DFT results

The reaction Al(C2H5)* + F* + C2H6(g) → Al(C2H5)2* + HF(g) at a top Al atom (originally bonded to 3 O and 3 F) on fluorinated α-Al<sub>2</sub>O<sub>3</sub>(0001) with 15.3 F/nm² (surface unit cell of 1.37 nm²) was studied in HSE06-D3(BJ)//r2SCAN+rVV10 (remark: not checked against measurements), where its reaction energy of the ligand's uptake equals 3.34 eV.

Within RPBE//r2SCAN+rVV10, the reaction Hf(SCH3)* + CH3SH(g) → Hf(SCH3)2* + H* (on O) at a top Hf atom (originally bonded to 6 O) on clean (-111)-oriented slab of monoclinic HfO<sub>2</sub> (surface unit cell of 1.31 nm²) (remark: not checked against measurements) is found to have a reaction energy of the ligand's uptake of -0.20 eV.